Calculated properties

* Zn2AsH (P4/mmm): GGA-PBEsol volume 13.9 Å^3/atom
* intermetallic NiCu2 (I4/mmm): GGA-PBEsol volume 11.0 Å^3/atom